DFT results

Ce<sub>3</sub>Os<sub>2</sub>Ge<sub>7</sub> (Cmmm)
functional: r2SCAN meta-GGA
crystallographic density D<sub>x</sub>: 8.87 g/cm³
energy relative to competing phases: 13 meV/atom
cohesive energy (E<sub>coh</sub>): 5.19 eV/atom
density of states at the Fermi level: 0.50 per eV per atom

Mg3MnO4 (C2/m)
functional: r²SCAN+U
crystallographic density D<sub>x</sub>: 4.09 g/cm³
energy relative to competing phases: 19 meV/atom

K<sub>2</sub>ZnGeTe<sub>4</sub> (I-42m)
functional: r²SCAN+rVV10
crystallographic density D<sub>x</sub>: 4.79 g/cm³
energy relative to competing phases: -14 meV/atom
cohesive energy (E<sub>coh</sub>): 2.90 eV/atom

PdSn (Pnma)
functional: r2SCAN meta-GGA
crystallographic density D<sub>x</sub>: 9.60 g/cm³
energy relative to competing phases: -45 meV/atom
cohesive energy (E<sub>coh</sub>): 4.19 eV/atom
density of states at the Fermi level: 0.25 per eV per atom

GaPSe2S2 (P21/c)
functional: r²SCAN+rVV10
crystallographic density D<sub>x</sub>: 3.62 g/cm³
energy relative to competing phases: 9 meV/atom
cohesive energy (E<sub>coh</sub>): 3.45 eV/atom

beta-NbPd<sub>3</sub>
functional: r2SCAN meta-GGA
crystallographic density D<sub>x</sub>: 11.20 g/cm³
energy relative to competing phases: -45 meV/atom
cohesive energy (E<sub>coh</sub>): 5.12 eV/atom
density of states at the Fermi level: 0.40 per eV per atom

La<sub>12</sub>Y<sub>11</sub>BiO<sub>24</sub>(O<sub>2</sub>)<sub>12</sub> (Cm)
functional: r2SCAN meta-GGA
crystallographic density D<sub>x</sub>: 5.88 g/cm³
energy relative to competing phases: 42 meV/atom
cohesive energy (E<sub>coh</sub>): 6.27 eV/atom

Co<sub>2</sub>NiGe<sub>2</sub> (Pmma)
functional: r2SCAN meta-GGA
crystallographic density D<sub>x</sub>: 8.71 g/cm³
energy relative to competing phases: 29 meV/atom
cohesive energy (E<sub>coh</sub>): 4.49 eV/atom
density of states at the Fermi level: 0.46 per eV per atom